{"formula": "Ga2Al5P4Sb3", "sg": "R3m, #160", "xc": "r²SCAN+rVV10", "volume [Å³ per atom]": 23.8}